Computed values

| formula | space group | method | remark | average electron effective mass [m_e] |
|---|---|---|---|---|
| ZnY2O4 | Fd-3m | DFT (LDA) | - | 0.34 |
| MgCoMn3O8 | P63mc | DFT (r2SCAN) | not the ground state; doubtful | 2.17 |
| YScO2S | P4mm | DFT (r2SCAN) | - | 0.86 |
| Cu3NbSeTe3 | R3m | PBEsol+U | - | 0.95 |
| CsPdO6Cl | P312 | DFT (LDA) | - | 1.71 |
| ZnSiSe3 | R-3 | TASK | - | 0.50 |
| InGeS3 | P-31m | DFT (LDA) | - | 0.17 |
| AlB2N2P | I-4m2 | DFT (PBEsol) | - | 0.33 |
| In2AlGaTe4 | C2 | AM05 | - | 0.34 |
| Li4AgCl5 | R3m | DFT (r2SCAN) | - | 0.81 |
| Rb2SeSO5 | P1 | DFT (PBEsol) | doubtful: two programs disagree under PBEsol | 4.73 |
| Ca2OBrI | C2/m | r2SCAN+D4 | - | 0.87 |